Computed values

amorphous InGaZnO$_{4}$ with a low mass density of 4.75 g cm⁻³, Zn atom (bonded to 3 O; 3.21 Å from the defect) at an O vacancy (charge 0; the missing O was bonded to 1 In and 2 Ga; nearest metals Ga at 1.5 Å, In at 1.9 Å, Ga at 2.7 Å, Zn at 3.2 Å and Zn at 3.3 Å)
functional: LAK on r2SCAN geometries
remark: such values missed their lab check; a learned potential made the glass
electric quadrupole interaction constant C_Q(⁶⁷Zn): 52.7 MHz